DFT results

crystal & space group & case & functional & work function [eV] \\
\hline
Bi$_3$Sb$_2$Te$_2$(100) surface & #12 & film thickness 21.6 Å & MVS & 3.55 \\
NbMoSe$_4$ & - & V$_{\mathrm{Nb}}$[0] center in a sheet, supercell of 36 atoms & optB86b-vdW & 5.37 \\
YSc$_4$(110) surface & #139 & film thickness 7.0 Å & r2SCAN+SOC & 2.88 \\
MgPd4Sn2 & R-3m & (0001) surface, 21.7 Å film & r2SCAN & 4.34 \\